First-principles data

| compound | symmetry | case | method | remark | result |
|---|---|---|---|---|---|
| TiAuAl | I4mm | (100) surface, 8.8 Å film | DFT (r2SCAN) | - | average nearest-neighbor distance ⟨dNN⟩ 2.655 Å; height difference between the highest and lowest nuclei in the film 7.220 Å; minimum interatomic distance 2.624 Å |
| CaV₂O₅ | Pmmn | Ta atom occupying a vanadium lattice site, 1 in 8 | r²SCAN+rVV10 | doubtful: the moment doesn't fit the electron count, so bands are partly filled on this k-mesh | net magnetic moment of the simulation cell (spin only) 1.117 μ_B; largest atomic spin magnetic moment 0.998 μ_B |
| Y₃Zr₂N₄ | P3̄m1 | neutral N-site vacancy (site 2 of 2), 36-atom cell, from the pure elements | DFT (PBEsol) | - | energy of formation 3.86 eV |
| In₃Al₂SbAs₄ | Cm | - | DFT (r2SCAN) | - | average volume per atom 27.2 Å^3/atom |
| ZrV₂B₂ | I4/mmm | Nb atom occupying a vanadium lattice site, 1 in 10 | N12 | - | ΔE_sub 0.66 eV |
| Fe7Ni | R-3m | neutral Fe vacancy (site 4 of 4), 32-atom cell, Fe-rich | SevenNet-l3i5 (machine-learned potential) | - | energy of formation 1.23 eV |
| MnIr₂Ni₆(001) surface | P1̄ | 21.6 Å film | vdW-DF-C09 | not the ground state; doubtful: it includes the strain energy of another functional's geometry | E_surf 3.17 J/m2 |
| Nb2Pd9Sb | P4/mmm | - | MS-PBEl | - | DOS within ~0.4 eV of EF 0.652 states/eV per atom |
| InPS₂Se₂(100) surface | C2 | 14.7 Å film | HSE12s | - | calculated Eg 2.51 eV |
| Ag2TeS3 | Cc | - | DFT (PBEsol) | - | formation enthalpy -0.04 eV per atom |
| TlGaSe₂ (thallium gallium diselenide) | I4/mcm | (100) facet, 11.9 Å film | hybrid DFT (HSE06) | - | electron affinity 4.93 eV |
| CaPbTeS | P4/mmm | - | DFT (PBEsol) | - | stiffness matrix element C44 15.46 GPa; mixing enthalpy with respect to P4/mmm CaPbTe₂ and P4/mmm CaPbS₂ 107.9 meV per atom; Poisson's ratio (Voigt–Reuss–Hill average) 0.266; isotropic aggregate VP 3.789 km s⁻¹; transverse elastic wave velocity in the polycrystal 2.138 km s⁻¹; θD from the mean sound velocity 231.4 K |
| Sn2Te2Se | R-3m | - | DFT-LDA | - | lowest optical phonon frequency at Γ (imaginary shown as negative) 46.43 cm^-1 |
| Ag₃Cu₂ | P4/mmm | - | DFT (PBEsol) | - | DOS within ~0.4 eV of EF 0.287 states/eV per atom |
| Zn4HgSeTe4 | P1 | - | evGW0@r²SCAN | - | calculated Eg 1.85 eV |
| TaVB₃ | Cmcm | - | r²SCAN+SOC | - | DOS within ~0.2 eV of EF 0.320 states/eV per atom |